First-principles data

As measured, bulk GeO2 (rutile, P42/mnm) has a band gap of 4.68 eV. HSE06 gives the germanium dioxide (100) surface (Pnma) (7.2 Å thick layer) a theoretical direct gap Eg,dir of 4.304 eV.

HSE06 predicts that the Ca₂CdO₃ (101̄0) surface (P3̄m1) (11.7 Å thick layer) has a theoretical direct gap Eg,dir of 1.794 eV.